DFT results

[RPBE+D3] cubic KBH4 (space group F-43m), (110) surface, 7.1 Å film: computed smallest direct gap = 4.853 eV
[HSE06@PBE] (100)-oriented beta-GaInO3 surface, slab thickness = 19.0 Å (remark: doubtful: differences from other cells or methods may come from unequal k-meshes, smearings or other settings): computed smallest direct gap = 3.362 eV; vs experimental value: bulk GaInO3 (β-Ga2O3 type, C2/m): band gap 3.3 eV (approximate)